{"formula": "α-GeTe", "sg": "R3m", "case": "+2% uniaxial strain along [11-20]", "xc": "hybrid DFT (HSE06)", "theoretical minimum direct band gap [eV]": 1.063}